Calculated properties

Q: What does r²SCAN give for Ir (Fm-3m) (under a constant hydrostatic pressure of 4 GPa, in shear on (111) along [11-2], other stresses relaxed, stress and strain counted from the hydrostatic state) (remark: past the first instability in r2SCAN)?
A: The ε$_⊥$ (normal to the slip plane) at shear strain γ = 12.2% is 1.2 %, the ε$_⊥$ (normal to the slip plane) at shear strain γ = 14% is 1.6 %, the ε$_⊥$ (normal to the slip plane) at shear strain γ = 15.1% is 1.9 % and the ε$_⊥$ (normal to the slip plane) at shear strain γ = 17.5% is 2.5 %.

Q: What does r²SCAN with semicore states give for an In atom (bonded to 4 O at 1.99 to 2.14 Å) in amorphous InGaZnO4 of low density (5.24 g/cm³) (defect-free, quenched sample 3) (remark: such values missed their lab check, which had only other elements; a learned potential made the glass)?
A: The ¹¹⁵In quadrupolar coupling constant C_Q is -315 MHz.

Task: estimate the rev-vdW-DF2 result for the reaction CH3CH(CH3)NCHCHNC(CH2)CH3* → CH3CH(CH3)NCHCNC(CH2)CH3* + H* on Ni-terminated δ-Ni2Si(100) (axes b < a < c).
Answer: breaking C-H bond distance at the TS 1.50 angstrom, abs(ν$_{imag}$) at the TS, rigid slab 733 cm⁻¹, q$_{ads}$(TS), net Bader charge -0.32 e and zero-point vibrational energy correction to the forward reaction barrier -0.16 eV

Q: What does ωB97M(2) with measured sublimation enthalpies give for the reaction Ru(PF3)5(g) + 15/2 H2(g) + 5 NH3(g) → Ru(s) + 5/2 N2(g) + 5 PH3(g) + 15 HF(g) (remark: the same calculation in ωB97M-V missed its lab check)?
A: The ΔH(298 K) of reaction is 12.45 eV.

Task: estimate the r²SCAN ΔSCF on r²SCAN+rVV10 geometries result for a surface Al atom (bonded to 6 Ru and 4 Al, and to I of the adsorbate; level with the adsorbate-free surface's top heavy atom) beside reacted SiH2I2 (split into SiH (on Ru), H (on Ru), I (on Ru) and I (on Al and Ru)) on bare RuAl(110) surface (adsorbed at an areal density of 1.00/nm²) (remark: its lab check passed, but had no case like this; other products may be lower).
Answer: E$_B$(Al 2p3/2) − E$_B$(substrate Al 2p3/2) 0.74 eV, initial-state contribution to the substrate-referenced aluminum 2p3/2 binding-energy shift 0.84 eV and screening component of the substrate-referenced aluminum 2p3/2 binding-energy shift -0.10 eV

Q: What does rev-vdW-DF2 give for one N atom replacing one Al atom 4.0 Å under the Al-terminated (110) face of Al$_3$Ta (nitrogen relaxes away from the ideal site)?
A: The N height above the topmost atoms of the clean surface is -2.59 angstrom, the N displacement from the ideal lattice site is 1.92 angstrom, the r(N–nearest Ta) is 1.98 angstrom, the r(N–nearest Al) is 2.12 angstrom, the N Bader charge is -1.96 e and the maximum displacement of the host atoms is 0.19 angstrom.

Q: What does r²SCAN on HSE06 geometries give for an interstitial titanium atom ($\mathrm{Ti_{i}}$) in diamond cubic Si (charge +1, spin 3/2, about Td symmetry, nucleus: Ti with 10 Si at 2.47 to 2.77 Å, part of the defect and with the most spin) (remark: transition-metal guests' couplings missed their lab check; the orbital term is left out, and may be large; in a test radical the isotropic part was over 25% off the all-electron value)?
A: The anisotropic HFCC b(⁴⁷Ti) in A∥ = A$_{iso}$ + 2b is 0.00 MHz.

Q: What does r²SCAN+rVV10 give for HCl adsorbed on fluorinated anatase TiO2(001), with 4.7 terminal F per nm² (coverage 0.78 per nm², intact) (remark: the real surface's reconstruction is left out)?
A: The surface distortion energy is 0.65 eV, the adsorbate distortion energy is 0.05 eV, the interaction energy of the deformed adsorbate and surface is -1.17 eV, the non-local van der Waals contribution to the adsorption energy is -0.20 eV, the ΔZPE of adsorption is 0.06 eV and the largest harmonic wavenumber of the adsorbed species is 2263 cm⁻¹.

Task: estimate the LDA result for HfO$_2$ (polar orthorhombic, Pca2_1) co-doped with Al on 3.12% and Gd on 3.12% of cation sites, with charge-compensating vacancies on 1.56% of the O sublattice (mechanically free, single Hf$_{30}$AlGdO$_{63}$ SQS, monodomain, long axis as 1, polarization as 3, sign of P taken from the fluorite reference) (remark: not checked against measurements).
Answer: stiffness tensor element c$_{44}$ 86 GPa, stiffness tensor element c$_{55}$ 86 GPa and stiffness tensor element c$_{66}$ 127 GPa

Task: estimate the LAK on r²SCAN geometries result for an O atom (bonded to 3 Ga at 1.79 to 2.08 Å) in amorphous In-Ga-Zn oxide (In:Ga:Zn = 2:2:1) (defect-free, quenched sample 4) (remark: such values missed their lab check; a learned potential made the glass).
Answer: ¹⁷O C_Q 4.04 MHz

Task: estimate the r²SCAN on HSE06 geometries result for the oxygen-oxygen pair ($\mathrm{O_{i}}$–$\mathrm{O_{i}}$) in monoclinic ZrO$_2$ (charge +1, spin 1/2, about C1 symmetry, nucleus: O with 1 O at 1.36 Å and 3 Zr at 2.22 to 2.83 Å, part of the defect and with the most spin) (remark: the sign means little, as η is near 1).
Answer: electric quadrupole interaction constant eQV_zz/h of O-17 13.3 MHz

Q: What does transition-state theory on rev-vdW-DF2//r²SCAN+rVV10 give for the reaction RuCp2 → C10H9Ru* + H* (by C-H scission, on the surface's metal atoms; RuCp2 = bis(cyclopentadienyl)ruthenium) at a full inhibitor layer of aniline (bound by aniline → C6H6N* + ½ H2; 4.5 per nm²), less one molecule per cell, on bare TiN(100) surface (in-plane cell area 1.78 nm², pressure of the gas 10 Pa) (remark: not checked against measurements; an unconfirmed saddle; other bonds change too; with estimated vibrations)?
A: The log10 of the reverse rate constant in s⁻¹ at 250 °C is 11.0.

Task: estimate the r²SCAN+rVV10 result for the reaction AlMe3 → AlMe2* + Me* (dissociative adsorption) on bare monoclinic HfO2(-111) (cell area 1.31 nm²) (remark: charges from the smooth valence density).
Answer: effective Bader charge at the TS geometry of the O atom taking part in the reaction -1.41 e, effective Bader charge at the TS geometry of the Hf atom taking part in the reaction 2.62 e, effective Bader charge at the TS geometry of the Al atom taking part in the reaction 2.38 e and effective Bader charge at the TS geometry of the C atom taking part in the reaction -0.55 e

Q: What does r²SCAN+rVV10//rev-vdW-DF2 give for the reaction cyclo[CH2CH2CHCHCH]* → CpH* + H* on Si/Ti-terminated C54-TiSi2(131) (axes a < b < c) (remark: not checked against measurements)?
A: The ΔE$_{rxn}$ (species adsorbed separately) is 0.23 eV.

Q: What does rev-vdW-DF2 on r²SCAN+rVV10 geometries give for one hafnium atom on an unsupported GaS monolayer with one sulfur vacancy on the upper side (remark: not checked against measurements; a trap on the path costs more to leave; from below, a trap on the path costs more to leave; assumes that the spin changes freely; leaving the opening costs more)?
A: The through-sheet diffusion barrier from above, starting at the landing site is 2.07 eV and the through-sheet diffusion barrier from below, starting at the landing site is 0.18 eV.

Task: estimate the PBEsol at r²SCAN's lattice result for an interstitial hydrogen atom ($\mathrm{H_{i}}$) in cubic MgO (Fm$\bar{3}$m, No. 225) (charge -1, Td symmetry, local vibrational mode: the only one, 3-fold degenerate).
Answer: harmonic wavenumber ν̃ 1680 cm⁻¹

Q: What does r²SCAN on r²SCAN+rVV10 geometries give for a Mo atom (in ClMoO2; bonded to 2 O and Cl, and to 2 Pd of the surface) of the adsorbed product of the step MoO2Cl2 → MoO2Cl* + Cl* on clean Pd(111) (adsorbed at an areal density of 0.95/nm²) (remark: the product may have lower forms)?
A: The initial-state Bader charge of Mo (no core hole) is 2.13 e, the Bader charge of Mo with the core hole (hole charge included) is 1.69 e and the adsorbate Bader electron gain in the core-hole state (overstates charge transfer) is 1.10.

Q: What does r²SCAN on HSE06 geometries give for Ni on Ga's site in β-Ga2O3 (C2/m) (charge -1, spin 1, on the Ga site with 6 O at a mean 2.00 Å, about Cs symmetry, nucleus: O with 3 Ga at 1.84 to 2.03 Å and 1 Ni at 2.06 Å, 2.06 Å from the atom with the most spin) (remark: in a test radical the isotropic part was over 25% off the all-electron value)?
A: The isotropic hyperfine parameter a for ¹⁷O is -21.3 MHz and the b(¹⁷O) in A∥ = a + 2b is -5.00 MHz.

Q: What does PBEsol give for Cd on C's site in 3C-SiC (F-43m) (charge +1, 3 unpaired electrons) (remark: its small supercell probably lowers the symmetry; from a small supercell, whose images affect the defect strongly)?
A: The on-site force constant of Cd along the softest direction is 14.8 eV/Å², the intermediate principal value of the onsite force-constant tensor Φ$_{ii}$ of the cadmium atom is 15.0 eV/Å² and the largest eigenvalue of the on-site force-constant matrix of Cd is 15.0 eV/Å².

Task: estimate the LDA result for Er-doped tetragonal (P42/nmc) HfO$_2$ with Er on 18.8% of cation sites and compensating vacancies on 4.69% of O sites (zero pressure, one Hf$_{26}$Er$_6$O$_{61}$ SQS) (remark: not checked against measurements; the tetragonal cell is distorted, and is tetragonal only on average; the cell is held, and may deform if free; nearer to cubic than to tetragonal).
Answer: ε$_∞$ (mean) 5.02

Task: estimate the r²SCAN+rVV10 result for a 5-layer stack of WSe2 in AbA BcB CbC BcB AbA stacking (stacking notation starts at the bottom, capitals mark anions) (remark: not checked against measurements).
Answer: V_5 − V_4 (mean electrostatic potential at each layer's atoms, layers numbered from the bottom) 39.4 mV and areal density of electrons transferred upward from layer 4 to layer 5 -1.33 ×10¹² cm⁻²

Q: What does LAK on r²SCAN geometries give for an H atom (neighbours Ga at 1.56 Å (which has 3 O), Ga at 1.84 Å (3 O); nearest O at 2.49 and 2.69 Å) at an O vacancy holding two H (charge +2; as one H on metal and a hydroxyl; the missing O was bonded to 3 Ga; nearest metals Ga at 1.8 Å, Ga at 1.9 Å, Ga at 2.2 Å, Ga at 3.4 Å and Ga at 3.7 Å) in amorphous gallium-zinc oxide (5:1 Ga:Zn) (remark: such values missed their lab check, which had only other elements; a learned potential made the glass)?
A: The ²H QCC (C_Q) is 0.108 MHz and the quadrupolar asymmetry parameter η$_Q$ is 0.03.

Q: What does HSE06-D3(BJ)//r²SCAN+rVV10 give for the reaction O-[C3H9Si]* + MoCl5 → O-MoCl4* + [C3H9Si]Cl at a full inhibitor layer of (dimethylamino)trimethylsilane (bound by SiMe3(NMe2) + H* → SiC3H9* + C2H7N; 2.8 per nm²) on Cu$_2$O(100) surface bearing 5.6 bridging OH groups per nm², representing the native oxide of copper (surface cell area 1.43 nm²) (remark: not checked against measurements; its electronic state is in doubt)?
A: The net reaction energy with reactants and products at infinite separation is -1.35 eV.

Q: What does r²SCAN on r²SCAN+rVV10 geometries give for the reaction Al-O + CH3OH → Al-OCH3 + H-O of one molecule with one Al-O bond in amorphous Al2O3 (lowest found in a search over such bonds) (remark: barely checked against measurements; a learned potential made the glass; probably about 0.2 eV too low, to judge by coupled cluster on molecules; the search is unsure in glasses with a metal; the molecule may have easier ways to react; the attacked bond doesn't fully break; a higher saddle may lie on the way)?
A: The ΔE‡ (relative to the separated gas molecule and glass) is 1.59 eV.